First-principles data

Crystal  Symmetry  Case  Theory  Change in total supercell magnetisation on introducing a vacancy [μ_B]
Y2PtGe  P21/m  neutral Y vacancy  r²SCAN  0.00
tetragonal perovskite strontium tin oxide  -  neutral oxygen vacancy (VO)  r²SCAN  0.00
Sb4Se3S3  P2_1/m  neutral selenium vacancy (VSe)  r²SCAN+rVV10  0.00
YAg2In intermetallic  Fm-3m  neutral yttrium vacancy (VY)  r²SCAN  0.00
NaBiTe2  R-3m  neutral Te vacancy  r²SCAN  0.00
Sc6Rh2In intermetallic  Immm  neutral scandium vacancy (VSc)  r²SCAN  3.4
Ni10SnGeO8(BO3)4  P2_1/m  neutral oxygen vacancy (VO)  r²SCAN+U  0.00
Ag3SnTe4  I-42m  neutral Ag vacancy  r²SCAN+rVV10  0.00